Computed values

zinc(II) oxide, ε_biax = -1.5% in the (0001) plane / PBEsol / shear sound speed (polycrystalline) 2.559 km s⁻¹ / elastic Debye temperature θD 380.2 K [measured: unstrained ZnO (P63mc): transverse speed of sound 2.84 km/s (293 K), Debye temperature 416 K]
Y2SeS (P4/mmm, tetragonal) / PET-OMAD-S (machine-learned potential) / shear sound speed (polycrystalline) 2.467 km s⁻¹ / elastic Debye temperature θD 295.9 K
K4ClF3 (Pm-3m, cubic) / PBEsol / shear sound speed (polycrystalline) 2.508 km s⁻¹ / elastic Debye temperature θD 295.0 K
Sc4AsP3 (Pm-3m, cubic) / PBEsol / shear sound speed (polycrystalline) 4.056 km s⁻¹ / elastic Debye temperature θD 506.2 K
Pd3Ag (Pm-3m, cubic) / PET-OMAD-S (machine-learned potential) / shear sound speed (polycrystalline) 1.900 km s⁻¹ / elastic Debye temperature θD 258.9 K
Tl2Bi2Te3Se (Cm) / PET-OMAD-S (machine-learned potential) / shear sound speed (polycrystalline) 1.387 km s⁻¹ / elastic Debye temperature θD 144.6 K
Sn2Si (I4_1/amd, tetragonal) / PBEsol / shear sound speed (polycrystalline) 2.370 km s⁻¹ / elastic Debye temperature θD 276.4 K
Al2GaScN4 (P-42m, tetragonal), ε_biax = +1.2% in the (001) plane / PBEsol / shear sound speed (polycrystalline) 4.377 km s⁻¹ / elastic Debye temperature θD 641.9 K